Simulation summary

According to PBE, tetragonal ordered Zr<sub>0.5</sub>Ti<sub>0.5</sub>PdSn (P-4m2, no. 115) (remark: doubtful) has a mean electron mass of 0.70 electron masses.

According to r2SCAN, Li2CaTa2O7 (I4/mmm) has a mean electron mass of 0.45 electron masses.

At the GLLB-SC level, HfSn3S2Se6 (P3m1) shows a mean electron mass of 0.51 electron masses.

According to PBEsol, rhombohedral BaSr₂TiMoO₈ (R3m, No. 160) (remark: doubtful) has a mean electron mass of 3.40 electron masses.

According to PW91, trigonal ordered Ge<sub>0.25</sub>Si<sub>0.75</sub>O<sub>2</sub> (P3, no. 143) ((11-20) in-plane biaxial strain of -2%) has a mean electron mass of 1.43 electron masses.

At the PBE level, trigonal GeSi<sub>5</sub>C<sub>6</sub> (P3m1, no. 156) (at 6 gigapascals) (remark: doubtful: the differences between the cells may be largely numerical noise or rounding) shows a mean electron mass of 0.44 electron masses.

According to r²SCAN+rVV10, trigonal YScInN<sub>3</sub> (P3m1, no. 156) has a mean electron mass of 0.49 electron masses.

According to r2SCAN, tetragonal MgSc<sub>2</sub>O<sub>4</sub> (I4/mmm, no. 139) has a mean electron mass of 0.83 electron masses.

At the optB86b-vdW level, hexagonal ordered Li<sub>3</sub>P<sub>0.5</sub>As<sub>0.5</sub> (P-6m2, no. 187) shows a mean electron mass of 0.29 electron masses.

At the LDA level, trigonal TiSiO<sub>4</sub> (titanium orthosilicate) (P-3m1, no. 164) shows a mean electron mass of 1.13 electron masses.

At the PBEsol level, tetragonal ordered Mg<sub>0.5</sub>Zn<sub>0.5</sub>SiAs<sub>2</sub> (I-4, no. 82) (uniaxial strain ∥ [110]: -1.2%) (remark: doubtful) shows a mean electron mass of 0.18 electron masses.

According to PBEsol, orthorhombic HfGeO<sub>4</sub> (hafnium germanate) (Cmmm, no. 65) has a mean electron mass of 0.34 electron masses.

At the MS2 level, tetragonal MgAg<sub>2</sub>SiO<sub>4</sub> (I-4, no. 82) shows a mean electron mass of 0.35 electron masses.

At the PBE level, hexagonal In<sub>3</sub>I<sub>2</sub>Br (P-6m2, no. 187) shows a mean electron mass of 0.21 electron masses.

According to PBE, orthorhombic zinc silicon nitride (Pna2<sub>1</sub>, no. 33) (uniaxial strain ∥ [010]: +3%) has a mean electron mass of 0.32 electron masses.

According to LDA, tetragonal WS<sub>3</sub> (tungsten(VI) sulfide) (P4/ncc, no. 130) has a mean electron mass of 0.32 electron masses.

At the PBEsol level, trigonal Sr<sub>3</sub>ZrSn<sub>2</sub>O<sub>9</sub> (P-3m1, no. 164) shows a mean electron mass of 0.31 electron masses.

According to LDA, trigonal GeSi<sub>5</sub> (P3m1, no. 156) (uniaxial strain ∥ [0001]: +1%) has a mean electron mass of 0.27 electron masses.

At the r²SCAN+rVV10 level, trigonal ordered Sn<sub>0.25</sub>Si<sub>0.75</sub>O<sub>2</sub> (P3m1, no. 156) shows a mean electron mass of 0.77 electron masses.

According to GFN1-xTB (tight binding), AlB3N4 (Pmm2) (at 3 GPa) has a mean electron mass of 2.06 electron masses.

According to PW91, rhombohedral MgPbZn<sub>3</sub>S<sub>5</sub> (R3m, no. 160) (lattice parameters set to MgCdZn<sub>3</sub>S<sub>5</sub> values) has a mean electron mass of 1.00 electron masses.

According to r2SCAN, rhombohedral Zn<sub>7</sub>S<sub>4</sub>Se<sub>3</sub> (R3m, no. 160) ((0001)-plane biaxial strain: +1.6%, cell clamped out of plane) has a mean electron mass of 0.16 electron masses.

At the rSCAN level, monoclinic BaPO<sub>3</sub> (P2<sub>1</sub>/c, no. 14) (uniaxial strain ∥ [100]: -1.5%) (remark: doubtful) shows a mean electron mass of 1.68 electron masses.

According to LDA, orthorhombic ordered CsPbCl<sub>0.5</sub>Br<sub>2.5</sub> (Fmm2, no. 42) ((010) in-plane biaxial strain of -0.8%) has a mean electron mass of 0.22 electron masses.